Simulation summary

- Hf3NbN4 in Pm-3m: PBE DOS within ~0.4 eV of EF 0.370 states/eV per atom
- ZrHf3O8 in C222: PBE+U volume per atom 14.4 Å3/atom
- CaAl2Si2, (11-20)-oriented film, about 8 Å thick, with Y for the outermost Ca: optB88-vdW DOS within ~0.2 eV of EF 0.501 states/eV per atom
- BaSrO2(110) surface in P4/mmm, 10.9 Å film: PBE electron affinity χ 1.11 eV
- KTaS3 in R3m: HSE06@PBE computed energy gap 1.05 eV
- Hg3AsSe4I in P63mc: PBE+D3(BJ) volume per atom 28.6 Å3/atom
- stage-1 LiC6, boron dopant on a carbon site (BC), 5.56% B: PBE+D3(BJ) DOS within ~0.4 eV of EF 0.145 states/eV per atom
- Ti3C2Si in P63/mmc, neutral carbon vacancy defect (VC), 48-atom cell: PBEsol avg. 1NN radial relaxation around the defect (+ outward, − inward) 0.058 angstrom, largest displacement of a host atom 0.067 angstrom
- WMo2 in P-3m1, (10-10) surface, 11.5 Å film: PBEsol computed energy gap 0.00 eV
- WMo(100) surface in Cmmm, 7.9 Å film: LDA (remark: doubtful: it includes the strain energy of another functional's geometry) E_surf 4.28 J/m²
- rutile tin(IV) oxide, neutral fluorine in an interstitial position (F_i), 24-atom cell: PBEsol net spin magnetization integrated over the cell 1 μ_B, maximum spin magnetic moment on a single atom 0.335 μ_B
- BiSb3Te6, sheet: PBEsol unit cell dimension a 4.261 angstrom, unit-cell parameter b 7.393 angstrom, geometric thickness (center to center of the outermost atoms) 7.409 angstrom
- Sn3Si4 in R3m: MACE-MPA-0 (machine-learned potential) Voigt–Reuss–Hill shear modulus 26.21 GPa, Hill Young's modulus EH 69.84 GPa, elastic stiffness constant C11 104.1 GPa, elastic stiffness constant C12 51.56 GPa, elastic stiffness constant C13 48.43 GPa, elastic stiffness constant C33 119.8 GPa
- LiBeAs(100) surface in P4/nmm, 7.5 Å film: PBEsol ionization potential 4.09 eV
- Al3As2Sb in I-4m2, neutral arsenic vacancy defect (VAs), 30-atom cell, from the pure elements: PET-OMat-S (machine-learned potential) formation energy E_f 3.76 eV
- In6Al(100) surface in C2/m, 5.8 Å film: PBE E_surf 0.33 J/m²
- Ti3Co2NiSi3(110) surface in Amm2, 3.5 Å film: PBEsol DOS within ~0.2 eV of EF 0.756 states/eV per atom
- Ba3P4 in Cc, La substituting for Ba (site 2 of 2), 1 in 12: PET-MAD-S 1.6 (machine-learned potential) substitutional energy -0.27 eV
- elemental iron(111) surface in Fm-3m, 11.8 Å film: PBEsol (remark: doubtful) DOS within ~0.2 eV of EF 1.958 states/eV per atom
- Ba2TiRuO6 in P4/mmm: LDA DOS within ~0.4 eV of EF 0.377 states/eV per atom, maximum spin magnetic moment on a single atom 0.002 μ_B
- Li4Cl3Br(010) surface in C2/m, 5.5 Å film: r2SCAN ionization potential 6.45 eV
- Cu3Au-type HfRh3(111) surface, 6.8 Å film: PBE DOS within ~0.2 eV of EF 1.169 states/eV per atom
- pyrite-type palladium difluoride(001) surface, 7.9 Å film: PET-OMat-S (machine-learned potential) (remark: doubtful: the cells may differ in a second way, such as a distortion that only some of them made, so their differences needn't come from the stated change) E_surf -0.18 J/m²
- monoclinic aluminum orthoniobate: PBE computed largest energy gap near the Fermi level 3.603 eV, computed highest occupied to lowest unoccupied eigenvalue gap 3.603 eV
- ScSb3Se2Te4 in Pm: PET-MAD-S 1.6+D3(BJ) (machine-learned potential) wavenumber of the lowest-lying optical phonon at the Brillouin zone centre (negative if imaginary) 39.80 cm^-1
- Pt2GeSi(010) surface in Pmc21, 18.3 Å film: PBE E_surf 1.58 J/m²
- YCI in C2/m, freestanding sheet, 2 layers: LDA energy of cleavage 0.13 J/m²
- Be2GaTi3 in P-3m1: MACE-MPA-0 (machine-learned potential) enthalpy of formation -0.21 eV atom⁻¹
- In2Ga2AlP5 in R3m: PET-OMAD-S (machine-learned potential) enthalpy of formation -0.32 eV atom⁻¹
- VNbCN in R3m: PBE DOS within ~0.4 eV of EF 0.472 states/eV per atom
- BAlN2, (11-20)-oriented film, about 9 Å thick (on the ordered crystal's own axes): PBEsol ionization potential 5.18 eV
- ScSbSeTe2, neutral antisite tellurium on the antimony sublattice (TeSb) in a sheet, 35-atom cell: r2SCAN net spin magnetization integrated over the cell 1 μ_B, maximum spin magnetic moment on a single atom 0.202 μ_B